[the study of doping limits (r2SCAN+rVV10, against HSE06's band edges)] SbSiTe₃ in R3̄: p-type doping limit above the VBM = -0.54 eV
[the study of doping limits (r2SCAN, against HSE06's band edges)] Ba₄PdO₆ in R3̄c: p-type doping limit above the VBM = 0.17 eV